Y2Cl3 (C2/m), (40-3) surface / DFT-r2SCAN / surface energy γ 0.1 J m⁻²
dimorphite (As4S3) (Pnma), (101) surface / r2SCAN+D4 / surface energy γ 0.1 J m⁻²
tetragonal Ru5WSi4(111) (P4/mmm) / DFT-r2SCAN / surface energy γ 2.3 J m⁻²
orthorhombic NaLaC2O6(011) (Pmc21) / r2SCAN+rVV10 / surface energy γ 0.7 J m⁻²